Calculated properties

According to r2SCAN+rVV10, a free-standing (011) film of 8 cation layers cut from polar orthorhombic (Pca21) ZrO2 (polar axis c, with 1 × (F⁻ added on the positive face and H⁺ added on the negative face) per 38 Å² cell) (remark: not checked against measurements) has a relative change in interlayer spacing from the bulk value for cation layers 1 and 2 (layer 1 at the positive face of the polarisation) of -22.0 %, a relative change in interlayer spacing from the bulk value for cation layers 2 and 3 (layer 1 at the positive face of the polarisation) of 10.8 %, a relative change in interlayer spacing from the bulk value for cation layers 3 and 4 (layer 1 at the positive face of the polarisation) of -3.3 %, a relative change in interlayer spacing from the bulk value for cation layers 4 and 5 (layer 1 at the positive face of the polarisation) of 2.7 %, a relative change in interlayer spacing from the bulk value for cation layers 5 and 6 (layer 1 at the positive face of the polarisation) of -2.5 % and a relative change in interlayer spacing from the bulk value for cation layers 6 and 7 (layer 1 at the positive face of the polarisation) of 4.9 %.
According to r2SCAN+rVV10, a free-standing (101) film of 8 cation layers cut from non-polar orthorhombic (Pbcn) HfO2 (indexed on a 4.9 × 5.7 × 5.2 Å cell, with 3 H2O taken up on each face per 41 Å² cell) (remark: not checked against measurements) has a Δd_1,2/d_bulk (cation layers counted from the surface, average of both surfaces) of 3.0 %, a Δd_2,3/d_bulk (cation layers counted from the surface, average of both surfaces) of -0.8 %, a Δd_3,4/d_bulk (cation layers counted from the surface, average of both surfaces) of 0.3 % and a Δd_4,5/d_bulk (cation layers counted from the surface, average of both surfaces) of -0.3 %.
According to r2SCAN+rVV10, a free-standing (001) film of 2 cation layers cut from polar orthorhombic (Pca21) Hf0.5Zr0.5O2 (polar axis c, Hf and Zr in alternate planes, 1×2 cell, with 1 × (O²⁻ added on the positive face and O²⁻ taken off on the negative face) per 53 Å² cell, faces named by its polarization as cut) (remark: not checked against measurements; the film left that phase as it relaxed, and what it became depends on the search) has a relative change in interlayer spacing from the bulk value for cation layers 1 and 2 (layer 1 at the positive face of the polarisation) of -10.5 %.